DFT results

We ran DD-r²SCANH on MoInO4 (P-3m1) and found that its calculated E_gap is 5.9 eV.

We ran DFT-HSE06 on ordered ZrVSi0.5Ge0.5 (I4mm) and found that its calculated E_gap is 0.0 eV.

When ZrHf2Zn3 (P4/mmm) is calculated with TM, the calculated E_gap is 0.0 eV.

When Ba4Zr3S10 (I4/mmm) (+1.5% uniaxial strain along [110]) is calculated with PBE0, the calculated E_gap is 1.9 eV.

When Sc3Au2Zn2Ge2 (Cm) is calculated with DFT-HSE06, the calculated E_gap is 0.0 eV.

When wolframite InTaO4 is calculated with DFT-HSE06, the calculated E_gap is 5.3 eV.

When Cr4PdAlS8 (F-43m) (parallel magnetic moments) is calculated with DFT-r2SCAN, the calculated E_gap is 0.0 eV.

We ran DFT-HSE06 on TlSiP (R3m) and found that its calculated E_gap is 0.5 eV.

When ordered PbZnSe1.5Te0.5 (C2) is calculated with PBE0, the calculated E_gap is 2.0 eV.

We ran DFT-r2SCAN on Mn2Co3Si (P-3m1) and found that its calculated E_gap is 0.0 eV.

We ran DFT-HSE06 on CsCuC2 (P42/mmc) and found that its calculated E_gap is 3.0 eV.

When LaAu6Si2 (P4/mmm) is calculated with DFT-HSE06, the calculated E_gap is 0.0 eV.

We ran v2-sregTM on Mg2LaZnSb3 (P63/mmc) and found that its calculated E_gap is 0.4 eV.

When Y2BiTe (Fd-3m) is calculated with SOGGA, the calculated E_gap is 0.0 eV.

When Ag3SO4F (P-43m) ((001) in-plane biaxial strain of -3.6%, no out-of-plane cell relaxation) is calculated with DD-RSH-CAM, the calculated E_gap is 4.4 eV.

We ran DFT-r2SCAN on Ba2UZnO6 (Fm-3m) (+1.5% biaxial strain in the (001) plane) and found that its calculated E_gap is 1.9 eV.

When C10H14N4O3 (P-1) (at 2 GPa) is calculated with HSE06+D3(BJ) (remark: doubtful: the cell isn't fully relaxed), the calculated E_gap is 3.3 eV.

When POI3 (Pmn21) (under uniaxial strain of +1% in the [001] direction) is calculated with optPBE-vdW (remark: doubtful: the differences between the cells may be largely numerical noise or rounding), the calculated E_gap is 2.1 eV.

When CoCuBi3 (P63mc) (in the unit cell of CoCuSn3) is calculated with vdW-DF-C09, the calculated E_gap is 0.0 eV.

When InSe2 (P-3m1) is calculated with HISS, the calculated E_gap is 0.0 eV.

We ran DFT-HSE06 on beta-Ga2Se3 (Cc) (under uniaxial strain of +1% in the [001] direction) and found that its calculated E_gap is 2.1 eV. Experimentally, unstrained Ga2Se3 (β, Cc) has a band gap of 2.04 eV (77 K, indirect, electroabsorption).

When CaSrSc4O8 (P-31m) is calculated with DFT-HSE06, the calculated E_gap is 4.9 eV.

When PbLa2O4 (Cmcm) is calculated with DD-r²SCANH, the calculated E_gap is 4.4 eV.

We ran B3LYP on Cd4HgZnS6 (P3m1) (in the unit cell of Cd4HgZnSe6) and found that its calculated E_gap is 1.7 eV.